Computed values

| compound | symmetry | system | theory | remark | result |
|---|---|---|---|---|---|
| monoclinic Ca4LaO(BO3)3 | No. 8 | zirconium at the lanthanum position, at the allowed chemical potentials that minimize its formation energy | r²SCAN with HSE06 band edges | further charges may be stable | defect formation energy at mid-gap 0.05 eV |
| tetragonal ordered ZnSn0.5Si0.5As2 | No. 82 | lithium at the zinc position, Wyckoff 2c, x = 0, y = 0.5, z = 0.25 | DD-RSH-CAM | - | acceptor ionization energy (0/-) 0.02 eV; (0/-) defect level below the bottom of the conduction band 1.47 eV |
| wurtzite ZnO | P63mc | V on Zn's site | r²SCAN with HSE06 band edges | further charges may be stable | free-to-bound emission linewidth at room temperature (electron capture in charge state +3) 0.62 eV |
| triclinic Ca2Fe(PO4)2·4H2O | No. 2 | (011)-oriented surface, CaH-terminated, with 2 O beneath | r²SCAN+U | - | surface formation energy 0.77 J m⁻² |
| orthorhombic ThP2 | No. 62 | - | DFT (r2SCAN) | - | Fermi-level density of states g(E_F) in the presence of SOC 0.11 per eV per atom |
| hexagonal Ti3N | No. 182 | (10-10)-oriented surface, Ti2N-terminated, with Ti2N beneath | DFT (r2SCAN) | - | workfunction 3.23 eV |
| Ag2CuAsS4 | I-4 | (110) surface, ending in S over AgAs | DFT (r2SCAN) | - | workfunction 5.83 eV |
| low quartz (SiO2) | - | potassium interstitial next to hafnium at the silicon position | PBE0 | the host may rearrange around Hf_Si–K_i(-1); the host may rearrange around K_i(-1) | binding energy of the complex (Hf_Si^{×} + K_i′ → (Hf_Si–K_i)′, isolated defects minus complex) 0.73 eV |
| monoclinic SrSi7N10 | No. 7 | native silicon interstitial | DD-RSH-CAM | - | (4+/3+) defect level above the top of the valence band 1.04 eV; (4+/3+) defect level below the bottom of the conduction band 5.29 eV; (3+/2+) defect level above the top of the valence band 1.54 eV; (3+/2+) defect level below the bottom of the conduction band 4.80 eV; (2+/+) defect level above the top of the valence band 3.58 eV; (2+/+) defect level below the bottom of the conduction band 2.75 eV |
| orthorhombic Mg2GaPN4 | No. 31 | antisite gallium on the nitrogen sublattice, 4b position, fractional coordinates 0.22, 0.81, 0.09, optimal growth conditions for forming the defect | r²SCAN with HSE06 band edges | further charges may be stable | defect formation energy at mid-gap 5.01 eV |
| monoclinic YInI4 | No. 12 | - | r²SCAN+rVV10 | - | Y–I nearest-neighbor distance 2.98 Å; In–I nearest-neighbor distance 3.42 Å |
| monoclinic CuCd3Cl8 | No. 12 | - | r²SCAN+rVV10 | - | layer thickness z_max − z_min from atomic coordinates 2.95 Å; interlayer d-spacing of the bulk 5.80 Å; closest interlayer contact distance 3.58 Å |
| rhombohedral CoMn3O8 | No. 166 | - | r²SCAN+U+rVV10 | - | net magnetisation M of the isolated layer 10 μB per formula unit; layer thickness z_max − z_min from atomic coordinates 1.90 Å; single-layer strain on separation from the parent crystal -0.2 %; interlayer d-spacing of the bulk 4.40 Å; closest interlayer contact distance 3.00 Å |
| sphalerite (ZnS) | - | missing sulfur atom, at the allowed chemical potentials that minimize its formation energy | r²SCAN with HSE06 band edges | - | defect formation energy at mid-gap 2.17 eV |
| D03 Fe3Ga | - | (110)-oriented surface, Fe3Ga-terminated, with Fe3Ga beneath | DFT (r2SCAN) | - | sphere-integrated magnetisation of the outermost iron atoms 2.91 μB |
| monoclinic MgAlO(PO4) | No. 14 | (110)-oriented surface, O-terminated, with O, O and P beneath, from the bulk band edges | hybrid DFT (HSE06) | - | EA 4.12 eV |
| CuPt-ordered GaAs0.5P0.5 | - | oxygen at the phosphorus position | hybrid DFT (HSE06) | further charges may be stable | (+/-) defect level above the top of the valence band 1.02 eV; (+/-) defect level below the bottom of the conduction band 0.83 eV |
| rhombohedral Bi2Se2S | No. 160 | antisite selenium on the sulfur sublattice, at the allowed chemical potentials that minimize its formation energy | r²SCAN+rVV10 with HSE06 band edges | further charges may be stable; Its formation energy is below zero at every Fermi level, so either the crystal takes up this defect in bulk, or a competing phase that would limit it isn't listed | formation energy E_f of the defect with charge +4 for a Fermi level at the top of the valence band -0.23 eV; formation energy E_f of the defect with charge +3 for a Fermi level at the top of the valence band 0.30 eV; formation energy E_f of the defect with charge +2 for a Fermi level at the top of the valence band 0.23 eV; formation energy E_f of the defect with charge 0 for a Fermi level at the top of the valence band -0.11 eV |
| orthorhombic ordered Hg0.5Cd0.5S | No. 33 | (010)-oriented surface, HgCdS2-terminated, with HgCdS2 beneath, from the bulk band edges | hybrid DFT (HSE06) | - | ionization potential 6.23 eV |
| orthorhombic CsLiSO4 | No. 62 | nitrogen at the oxygen position, 4c site (0.27, 0.25, 0.73), most favorable growth conditions for this defect | r²SCAN with HSE06 band edges | The perfect crystal gains by a distortion that a defect or a carrier set off in another calculation, so it is probably unstable at 0 K, and these numbers are for the undistorted form | formation energy E_f of the defect with charge +1 for a Fermi level at the top of the valence band 2.01 eV; formation energy E_f of the defect with charge 0 for a Fermi level at the top of the valence band 3.34 eV; formation energy E_f of the defect with charge -1 for a Fermi level at the top of the valence band 6.64 eV |
| orthorhombic Ba2InSbSe5 | No. 36 | hydrogen interstitial | r²SCAN+rVV10 with HSE06 band edges | By its imaginary polar vibration the perfect crystal would distort at 0 K, and these numbers are for the undistorted form | (+/-) defect level above the top of the valence band 1.02 eV; (+/-) defect level below the bottom of the conduction band 0.46 eV |
| Sc0.5Y0.5B12 | No. 225 | random alloy | DFT (r2SCAN) | - | heat of mixing 0.9 meV/atom; symmetric Margules parameter W 0.048 eV per shared site; theoretical density 3.17 g/cc; deviation from Vegard's law, (V − V_Vegard)/V_Vegard 0.0 % |
| SrGa2Ge2O8 | P21/c | O vacancy, site 4e at 0.02 0.08 0.31, in the growth that favours it most | r²SCAN with HSE06 band edges | further charges may be stable | defect formation energy at mid-gap 0.73 eV |
| Mn0.75Zn0.25V2O4 | No. 88 | random alloy | r²SCAN+U | - | E_f -2.40 eV per atom |